## Sc₂Ir₅SnB₂ (110) surface [P4/mbm, tetragonal]
r2SCAN results
electron work function: 4.45 eV

## ZnInPTe [Pmn2₁, orthorhombic], light: sun, lifetime: 1, gap: HSE06, bands: semilocal
HSE06, with r2SCAN's spin-orbit correction results
calculated bandgap of the PV cell absorber: 1.51 eV

## Pb9TiO11 [P4]
r2SCAN+rVV10 results
volumetric mass density: 9.11 g cm⁻³
ΔE vs. competing phases: 64 meV per atom
cohesive energy E_c: 4.58 eV/atom

## CaIn₂TiO₆ [R3, rhombohedral]
r2SCAN results
average volume per atom: 12.0 Å³ per atom

## CoRuO2(BO3) [Cc]
r2SCAN+U results
average volume per atom: 10.0 Å³ per atom

## BaMn₂N₂ [I4/mmm, tetragonal], transition: Néel
r2SCAN linear response, Monte Carlo results
linear-response Néel temperature T_N: 1074 K

## Sr3MgGeP4 [P21/c]
r2SCAN results
volumetric mass density: 3.46 g cm⁻³
ΔE vs. competing phases: 52 meV per atom
cohesive energy E_c: 3.75 eV/atom

## W₃Co₂Al [Fd3̄m, cubic]
r2SCAN results
volumetric mass density: 14.22 g cm⁻³
ΔE vs. competing phases: 240 meV per atom
cohesive energy E_c: 6.10 eV/atom
N(E_F): 0.77 per eV per atom

## SrAg₂S₂ [I4₁/amd, tetragonal], light: 405, lifetime: 1, gap: HSE06, bands: semilocal
HSE06, with r2SCAN's spin-orbit correction results
calculated bandgap of the PV cell absorber: 2.99 eV

## Zr₁₈Nb₅Mo₃Co₂ [P6̄m2, hexagonal]
r2SCAN results
modulus of rigidity (G): 34 GPa
E-modulus: 93 GPa

## diiridium phosphide (Ir₂P) [Fm3̄m, cubic]
phonons alone in r2SCAN, at 300 K results
electron MFP at room temperature from r²SCAN: 24.4 nm

## ordered PaSe₀.₈S₀.₂ [R3̄m, rhombohedral]
r2SCAN results
heat of formation: -1.43 eV/atom

## CoCu₂As₄ [P2/c, monoclinic], without spin polarization
r2SCAN+rVV10 results
volumetric mass density: 6.93 g cm⁻³
cohesive energy E_c: 3.59 eV/atom
N(E_F): 0.356 per eV per atom

## Ga2HfTaN5 [Pc]
r2SCAN results
average volume per atom: 11.5 Å³ per atom

## cobalt oxide hydroxide (CoO₂H) [Pbcn, orthorhombic]
r2SCAN+rVV10, from the elastic constants results
polycrystalline P-wave velocity V_P: 9.29 km/s
S-wave velocity V_S of the polycrystalline aggregate: 5.41 km/s
Debye characteristic temperature from elastic data: 945 K

## Fe₄Rh₃Ir₉ [P4̄2m, tetragonal]
r2SCAN results
heat of formation: -0.11 eV/atom

## Ni₂O(SO₄) [I4₁/amd, tetragonal]
HSE06 results
remark: the magnetic order is undecided
total magnetic moment per atom: 0.00 μB per atom

## CrVF₈ [P1̄, triclinic]
r2SCAN+U+rVV10 results
total magnetic moment per atom: 0.00 μB per atom

## zirconium fluoride (ZrF₄) [P2₁/c, monoclinic]
HSE06 results
calculated bandgap: 7.85 eV

## MgBeH4 [I41/a]
r2SCAN results
first-stage gravimetric H₂ release capacity: 5.40 %

## YCoC [P4/mmm, tetragonal]
r2SCAN results
total magnetic moment per atom: 0.00 μB per atom

## wurtzite-derived Mg₂SbN₃ (010) surface
r2SCAN results
γ_surf: 1.53 J/m²

## GaP₃N₆ [P2₁/c, monoclinic]
r2SCAN+rVV10 results
heat of formation: -0.53 eV/atom

## Hg₃BeS₄ [P4₂/mcm, tetragonal]
r2SCAN+rVV10 results
calculated minimum direct band gap: 0.50 eV

## BaSm₂MnHPO₂F₂ [R3m, rhombohedral]
r2SCAN results
modulus of rigidity (G): 40 GPa
E-modulus: 103 GPa

## Mg₂V₃S₅ [P6̄m2, hexagonal]
HSE06 results
calculated bandgap: 2.70 eV

## BaNiAlSi₂ [Pnma, orthorhombic]
r2SCAN results
average volume per atom: 20.7 Å³ per atom

## Ir3BSb [P21/m]
r2SCAN+rVV10 results
volumetric mass density: 15.20 g cm⁻³
ΔE vs. competing phases: 148 meV per atom
cohesive energy E_c: 6.47 eV/atom
N(E_F): 0.51 per eV per atom

## Rb₂ZnSb₂Te₅ [Pnnm, orthorhombic]
HSEsol results
total magnetic moment per atom: 0.00 μB per atom

## Rb₃Li(BF₄)₄ (210) surface [Pm, monoclinic]
r2SCAN results
γ_surf: 0.13 J/m²

## FeZrF₇ [P4₂/n, tetragonal]
r2SCAN+U+rVV10 results
volumetric mass density: 4.20 g cm⁻³
ΔE vs. competing phases: 44 meV per atom

## CaY₂Te₄ [C2/m, monoclinic]
r2SCAN+rVV10 results
B_0: 32 GPa